LuNbO₄ (lutetium orthoniobate) in P4̄m2, P = 4 GPa; HSE06@PBE; calculated band gap 3.9 eV
NbHfN₂ in P4/mmm; DFT (PBE); density of states within about 0.2 eV of the Fermi level 0.457 states/eV per atom; mean Fermi velocity 7.946 10⁵ m/s
NaBS2 in P21/c, +0.75% biaxial strain in the (001) plane; DFT (PBEsol); longest distance from B to its first shell of neighbours 1.856 Å; strain normal to the (001) plane -0.838 %
Ge₅SiC₂ in R3m, biaxial ε_∥ = -2%, (0001) plane; r2SCAN meta-GGA; density of states within about 0.2 eV of the Fermi level 0.129 states/eV per atom